{"compound": "low-density non-crystalline InGaZnO₄ (mass density 4.75 g/cm³)", "system": "Zn atom (bonded to 4 O; 2.91 Å from the defect) at interstitial H (charge -1; as a hydroxyl; nearest metals Zn at 2.4 Å, In at 2.7 Å, In at 2.8 Å, Zn at 2.9 Å and In at 2.9 Å)", "method": "LAK on r2SCAN geometries", "remark": "such values missed their lab check; a learned potential made the glass; metals trap two of the electrons, and in HSE06 such forms are almost never as stable as charge +1; includes a lasting rearrangement of the glass; the sign means little, as η is near 1", "⁶⁷Zn quadrupolar coupling constant C_Q [MHz]": 32.0}
{"compound": "the gas-phase reaction IrH(CO)4 → IrH(CO)3 + CO", "method": "a collision-limit estimate on ωB97M-V//PBE0-D3(BJ) with Lindemann falloff", "remark": "not checked against measurements", "log10 of the upper-bound first-order rate constant (s⁻¹) at 300 °C under 100 Pa of N₂": 5.4}
{"compound": "β-Si3N4", "space_group": "P63/m", "system": "interstitial O", "method": "DD-RSH-CAM", "remark": "a lower state may be missing; this method missed its lab check on levels", "300 K emission peak width (FWHM) for capture of a VBM hole by the -2 charge state [eV]": 0.85}
{"compound": "reaction [Fe(H₂O)₆]²⁺ + C₃H₃N₂⁻ ⇌ [Fe(C₃H₄N₂)(OH)(H₂O)₄]⁺ + H₂O in aqueous solution", "system": "ligand, in any protonation state: pyrazole", "method": "PBE0-D3(BJ)/SMD//B3LYP-D4 with 12 explicit outer waters", "remark": "the same calculation in ωB97M-V/SMD missed its lab check; the method's mean absolute error on like measurements is 2.2 log units", "log10 of the stability constant at 25 °C": 9.9}